Simulation summary

Iridium on the gallium site (IrGa) in indium gallium zinc oxide (space group R3m) (at the chemical-potential limit giving the lowest formation energy, Δμ(Ir) = 0 eV, Δμ(Ga) = -3.27 eV (elemental references)) was studied in r2SCAN with HSE06 band edges (remark: not converged with the cell's size; the defect may not keep this charge in a larger cell; an unsure finite-size correction; not checked against measurements), where its defect formation energy at the valence band maximum (q = +4) equals -0.51 eV. Within HSE06-D3(BJ)//r2SCAN+rVV10, the reaction O-H* + Hf(NMe2)4 → O-Hf(NMe2)3* + HNMe2 (Hf(NMe2)4 = tetrakis(dimethylamido)hafnium) at a full inhibitor layer of methanesulfonic acid (bound by MeSO3H + OH* → CH3SO3* + H2O; 3.4 per nm²), less one molecule per cell, on amorphous SiO2 with 4.1 OH per nm² (1.45 nm² cell) (remark: not checked against measurements; one patch of a glass that a learned potential made; the slab has a lower form) is found to have a reaction energy from the separated reactants to the adsorbed products of -1.00 eV and a reaction energy between isolated reactants and isolated products of -0.65 eV.